Computed values

crystal & system & theory & remark & stable charge with the Fermi level at the VBM of 4H-SiC [e] & stable charge with the Fermi level at the CBM of 4H-SiC [e] \\
\hline
a Si vacancy near the interface of SiO2 on 4H-SiC(1-100) & 1.0 Å into the 4H-SiC from interface 1, at a site bonded to 3 C + 1 O & TASK & one site in one model; shallow levels aren't counted; the defect moves or rebonds away from this site; includes a wider rearrangement of the stack & 2 & -1 \\